Calculations on an O atom (neighbours Ga at 1.82 Å (which has 4 O), In at 2.14 Å (5 O), In at 2.20 Å (6 O)) in InGaZnO4 quenched into the amorphous state at 270 K ps⁻¹ (defect-free, quenched sample 4, 1 eV broadening, energy scale calibrated to ZnO's measured peak) with r2SCAN with half a core hole (remark: such values missed their lab check; a learned potential made the glass) yield an O K-edge absorption onset at a cross section of 0.25 Mb of 531.54 eV, a spectral centroid Ec of the oxygen K-edge absorption in the range 528 to 548 eV of 538.81 eV, a location of the 1st of 4 maxima in the O K-edge absorption cross-section of 533.8 eV, an O K-edge NEXAFS peak energy (2nd peak out of 4) of 535.8 eV, a position of the 3rd of 4 oxygen K-edge X-ray absorption peaks of 539.1 eV and an oxygen K-edge absorption peak energy (4th of 4 peaks) of 547.0 eV. Calculations on [Ce(HO2)(OH)(H2O)5]+ in water (distorted dodecahedral, doublet, ligand bound by 1 O and 1 OH, protonated at coordinated O; ligand, in any protonation state: peroxide) with ωB97M-V/SMD//B3LYP-D4 with no outer waters yield a Ce–O(ligand) Wiberg bond index of 0.54, a Wiberg bond order from Ce to the ligand's OH of 0.23, a Wiberg bond order of the Ce–hydroxide bond of 0.85, a smallest WBI between Ce and a coordinated water molecule of 0.26 and a Ce–H₂O Wiberg bond order (highest value) of 0.28. With transition-state theory on ωB97M-V//r2SCAN+rVV10, we obtain for bis(ethylcyclopentadienyl)ruthenium adsorbed on AlN(0001) with 3/4 ML NH2 and 1/4 ML NH3 on the top-layer Al atoms (1.00 nm² cell) (remark: not checked against measurements; crowded by its periodic images; the polar slab has an unscreened field) an Arrhenius Ea for molecular desorption at 250 °C of 0.83 eV, a log10 of the rate coefficient for molecular desorption in s⁻¹ at 150 °C of 7.4, a log10 of the rate coefficient for molecular desorption in s⁻¹ at 250 °C of 9.3, a log10 of the rate coefficient for molecular desorption in s⁻¹ at 350 °C of 10.6 and a log10 of the rate coefficient for molecular desorption in s⁻¹ at 450 °C of 11.5. Calculations on an Al atom (in C5H14AlO; bonded to O and 2 C, and to O of the surface) of reacted AlMe2(OiPr) (turned into C5H14AlO (with H from the slab, on O)) on fully oxygen-covered TiN(111), with the O adatoms extending the N sublattice and a third of them carrying H (coverage 1.08 per nm²) with r2SCAN on r2SCAN+rVV10 geometries (remark: an idealized termination; other products may be lower; the hole is probably overscreened in this small cell) yield a q_Bader(Al) with the core hole (hole charge included) of 2.61 e and an adsorbate's uptake of Bader electrons in response to core ionisation (overstates the charge transfer) of 0.32. Calculations on Si DB with Si_2O backbonding near the interface of HfO2/SiO2/Si(001) (0.6 Å into the Si from interface 1, the upper (001) face of Si against SiO2, total charge 0, reaction: Si-F + H2O → Si-OH + HF) with DFT (r2SCAN) (remark: one path at one site in one model; only H's modes are counted, with one too many at the saddle; not checked against measurements) yield a zero-point energy correction to the forward activation energy, with hydrogen of -0.088 eV, a ZPE(TS) − ZPE(initial state), D isotope of -0.062 eV, a zero-point contribution to the barrier of the back reaction with hydrogen of -0.027 eV, a ΔZPE of the reverse barrier with deuterium of -0.019 eV, a change in reaction energy due to zero-point energy, for hydrogen of -0.061 eV and a reaction ZPE change, products minus reactants, with D of -0.043 eV. Calculations on the reaction Si2H6(g) → Si2H5* + H* (dissociative adsorption) at the two atoms of one dimer (bare Ge and bare Ge) on otherwise chlorine-terminated Ge(001) 2x1 surface (2.56 nm² cell) with HSE06-D3(BJ)//r2SCAN+rVV10 (remark: r2SCAN+rVV10 missed its lab check on barriers) yield an activation barrier from the adsorbed state of 0.81 eV, a TS energy vs. separated reactants of -0.29 eV, a reverse activation energy of 1.65 eV and an overall kinetic barrier (largest cumulative energy climb between any state and a later one) of 0.81 eV. Calculations on wurtzite AlN with Hf on 6.25% of the cation sites and compensating vacancies on 2.08% of the cation sites ((0001) film at -2% biaxial strain, one quasi-random Al44Hf3N48 cell) with DFT-LDA (remark: the same calculation in r2SCAN+rVV10 missed its lab check) yield a thickness-extensional coupling factor squared, k_t² of 5.7 %. With transition-state theory on r2SCAN+rVV10, we obtain for the reaction Ru(EtCp)2 → C14H17Ru* + H* (by C-H scission; Ru(EtCp)2 = bis(ethylcyclopentadienyl)ruthenium) at a full inhibitor layer of iodoethane (bound by EtI → C2H5* + I*; 2.7 per nm²), less one molecule per cell, on Cu (111), bare (1.48 nm² cell, gas at 10 Pa) (remark: not checked against measurements; an unconfirmed saddle; with estimated vibrations) an Arrhenius parameter Ea for the rate constant from the adsorbed state at 250 °C of 0.87 eV, a log10 of the pre-exponential factor for the reaction from the adsorbed state in s⁻¹ at 250 °C of 13.9, a log10 k_fwd (k_fwd in s⁻¹, adsorbed reactant) at 250 °C of 5.5, a log kb (base 10, backward reaction, s⁻¹) at 250 °C of 5.2 and a log10 of the reactive sticking probability at 250 °C of -3.0. With r2SCAN+rVV10, we obtain for the reaction Al(C2H5)* + 2 F* → Al vacancy + AlF2(C2H5)(g) at a top Al atom (originally bonded to 4 F and 2 O) on amorphous AlOF (in a rebuilt form of the surface, 1.39 nm² cell) (remark: not checked against measurements; one site of one small amorphous model) an energy to desorb the etch product of 5.24 eV. With ωB97M-V//PBE0-D3(BJ), we obtain for the gas-phase reaction AsH2(NH2) → AsH2 + NH2 (remark: not checked against measurements) a DH_298 (bond dissociation enthalpy) of 267.2 kJ mol⁻¹, a Gibbs free energy change of the reaction at 298 K and 1 bar of 223 kJ mol⁻¹, a Gibbs free energy change of the reaction at 500 K and 1 bar of 193 kJ mol⁻¹ and a Gibbs free energy change of the reaction at 700 K and 1 bar of 164 kJ mol⁻¹. With optB88-vdW//rev-vdW-DF2, we obtain for Mo(110) with adsorbed CH3CH2C(O)CHCHCCH (remark: the same calculation in rev-vdW-DF2 missed its lab check on binding energies) a free energy of adsorption with harmonic vibrational contributions at 200 °C and 10 Pa of -4.41 eV, a free energy of adsorption with harmonic vibrational contributions at 300 °C and 10 Pa of -4.06 eV and a free energy of adsorption with harmonic vibrational contributions at 400 °C and 10 Pa of -3.72 eV. Calculations on the dissociation of adsorbed CH3CH into adsorbed CH3 and CH on the Si-terminated NbSi2(10-12) surface with harmonic transition-state theory on optB88-vdW//rev-vdW-DF2 (remark: the same calculation in rev-vdW-DF2 missed its lab check on barriers) yield a log10 of the forward rate constant in s⁻¹ at 200 °C of -5.4, a log10 of the forward rate constant in s⁻¹ at 300 °C of -2.2, a log10 of the forward rate constant in s⁻¹ at 400 °C of 0.1 and a log10 of the reverse reaction rate per site in s⁻¹ at unit coverages and 300 °C of -6.6.